1. reaction chd* → cyclo[CH2CHCHCHCHCH]* + H* on Rh(111) precovered with 3.0 PF3 per nm², 1.01 nm² cell, chd: 1,3-cyclohexadiene: RPBE//rev-vdW-DF2 (remark: the saddle is mainly another motion than the bond's breaking) activation barrier from the adsorbed reactant 0.42 eV
2. In-Ga-O in the amorphous phase (In:Ga at. ratio 2:1), Ga atom (bonded to 5 O; 3.88 Å from the defect) at an O vacancy holding one H (charge +1; as H on metal; the missing O was bonded to 4 In; nearest metals In at 2.0 Å, In at 2.3 Å, In at 2.4 Å, In at 2.5 Å and In at 3.3 Å): HSE06 on r2SCAN geometries (remark: such values missed their lab check; a learned potential made the glass; includes a lasting rearrangement of the glass) quadrupole coupling C_Q of ⁷¹Ga -9.8 MHz
3. H transfer from adsorbed C2H6 to the Si/Ti-terminated C54-TiSi2(131) surface (unit cell with a < b < c) to give C2H5* and H*: RPBE//rev-vdW-DF2 (remark: the barrier may be too low, as DFT didn't follow the whole path) activation barrier from the adsorbed reactant 1.10 eV, energy of the transition state relative to the gas-phase reactant 1.05 eV
4. CoF2(110), reaction Co(CH3)2* → Co vacancy + Co(CH3)2(g) at a top Co atom (originally bonded to 5 F), 1.25 nm² cell: RPBE//r2SCAN+rVV10 (remark: not checked against measurements; its electronic state is in doubt) desorption energy of the etch product 0.72 eV
5. 4-atom Zn cluster on the bare RuAl(110) surface, without surface reaction: DFT (PBEsol) (remark: the same calculation in r2SCAN+rVV10 missed its lab check; a larger cell may hold a lower, longer shape) energy of the heaped or upright form less the flat-lying form 1.04 eV
6. amorphous oxide with a metal composition of In:Ga:Zn = 1:4:1, Zn atom (bonded to 5 O at 2.02 to 2.14 Å), defect-free quenched configuration #5: r2SCAN with semicore states (remark: such values missed their lab check; a learned potential made the glass) quadrupole coupling C_Q of ⁶⁷Zn 18.8 MHz
7. amorphous Si2N2O with 1.7 NH2, 3.4 OH and 3.4 NH per nm², etch step (*N)(*O)2Si(NH2) + HF(g) → (*N)(*O)2SiF + NH3(g) (HF replacing NH2), at the Si that starts bonded to O at 1.63, O at 1.64, N at 1.71 and N at 1.72 Å, whose 1.71 Å bond breaks, 1.18 nm² cell: HSE06-D3(BJ)//r2SCAN+rVV10 (remark: r2SCAN+rVV10 missed its lab check on barriers; its edge-sharing tetrahedra may be unusually reactive; one patch of a glass that a learned potential made; one site of one small amorphous model; the surface is metastable, as it has a lower form) activation barrier (from the adsorbed state) 0.68 eV, transition-state energy (relative to the separated reactants) -0.24 eV, reverse barrier (from the adsorbed products) 1.12 eV
8. Y,Cl-codoped t-Hf0.5Zr0.5O2 (P42/nmc) with 6.25% Y on the cation sublattice and 3.12% Cl on the anion sublattice, no applied stress, one SQS realization with cell contents Hf15Zr15Y2O62Cl2: hybrid DFT (HSE06) (remark: not checked against measurements; the tetragonal cell is distorted, and is tetragonal only on average) computed band gap (counting any defect levels) 5.43 eV
9. 4H-SiC (P6_3mc), pair made of substitutional Ge on the Si site and a Si vacancy defect, hh configuration (hexagonal Si site + hexagonal Si site), total magnetic moment 2 μB for q = 0 and 3 μB for q = -1, metastable configuration for q = 0: DFT (r2SCAN) (remark: the same atoms are lower as another defect; may be a broken-symmetry spin state; the pair isn't bound at some charges; such values missed their lab check) emission width at 0 K (electron capture at charge 0) 0.31 eV, emission width at 0 K (hole capture at charge -1) 0.31 eV
10. ZrO2(001) (monoclinic phase, bare surface), etch step CF3I(g) → CF3 (on 1 O and 1 Zr) + I (on 2 Zr), with the surface's O-Zr formed (CF3I breaking its C-I bond), periodic surface cell, 1.07 nm² in area: transition-state theory on rev-vdW-DF2//r2SCAN+rVV10 (remark: not checked against measurements; the surface is metastable, as it has a lower form) log10 of the rate of crossing the barrier in s⁻¹ (from the gas at 1 Torr, per free site, 25 °C) -17.2, log10 of the rate of crossing the barrier in s⁻¹ (from the gas at 1 Torr, per free site, 250 °C) -9.4, log10 of the rate of crossing the barrier in s⁻¹ (from the gas at 1 Torr, per free site, 600 °C) -5.1, log10 of the rate constant of crossing the barrier in s⁻¹ (from the adsorbed state, 25 °C) -14.1, log10 of the rate constant of crossing the barrier in s⁻¹ (from the adsorbed state, 250 °C) -2.7, log10 of the rate constant of crossing the barrier in s⁻¹ (from the adsorbed state, 600 °C) 3.4
11. reaction SiH2I2* → SiH2I* + I* on Ru/Si-terminated CsCl-type RuSi(110) precovered with 14.4 Si per nm², slab area 0.97 × 10⁻¹⁴ cm² per cell: harmonic transition-state theory on RPBE//rev-vdW-DF2 log10 of the reaction probability per collision from the gas (300 °C) -14.2
12. Pca21-phase ZrO2 doped with 3.12% La and 3.12% Sc (cation-site basis) and containing 1.56% compensating O vacancies (O-site basis), zero stress, single Zr30LaScO63 SQS, homogeneous polarization switching via the tetragonal phase: r2SCAN+rVV10 (remark: not checked against measurements) switching barrier 36.0 meV per formula unit, energy of the reversed state relative to the start, with the dopants left in place 23.2 meV per formula unit, spontaneous polarization (half the charge switched along c) 48.1 μC/cm²
13. Se substituted for the threefold N of a dangling bond backed by two Al and one Ga, near the interface of SiO2 with the polar faces of Al0.25Ga0.75N, interface 2 (SiO2 on N-polar Al0.25Ga0.75N(000-1)), 1.0 Å into the Al0.25Ga0.75N: DFT (r2SCAN) (remark: one site in one model; one charge is only metastable; the same calculation in HSE06 missed its lab check) transition level above valence band of Al0.25Ga0.75N (+1/0) -0.02 eV
14. bilayer of GaSe-type Ga2SSe (S-Ga-Ga-Se from the bottom) on GaSe sliding from AbbA BccB to AbbA CaaC stacking, sites labeled bottom to top, uppercase for anions and lowercase for cations, strained to the same lattice parameter: optB86b-vdW (remark: not checked against measurements; sensitive to the choice of valence shells) interlayer binding energy (in AbbA BccB stacking) 18.78 meV/Å², sliding barrier (out of AbbA BccB stacking) 16.23 meV per unit cell, sliding barrier per area (out of AbbA BccB stacking) 1.349 meV/Å², sliding barrier (out of AbbA CaaC stacking) 13.57 meV per unit cell, peak interlayer shear stress (out of AbbA BccB stacking) 310 MPa
15. the aqueous equilibrium [Ga(H2O)6]³⁺ + C5H10NO2S⁻ ⇌ [Ga(C5H10NO2S)(H2O)4]²⁺ + 2 H2O, ligand, in any protonation state: L-methioninate: r2SCAN-D4/SMD//B3LYP-D4 with 12 explicit outer waters (remark: the same calculation in ωB97M-V/SMD missed its lab check; the method's mean absolute error on like measurements is 2.9 log units) log10 of the binding constant at 25 °C 9.4
16. In-Zn-O in the amorphous phase (In:Zn at. ratio 1:5), O atom (bonded to 4 Zn at 1.92 to 2.12 Å), defect-free quenched configuration #6: r2SCAN with semicore states (remark: such values missed their lab check; a learned potential made the glass; the sign means little, as η is near 1) quadrupole coupling C_Q of ¹⁷O -2.06 MHz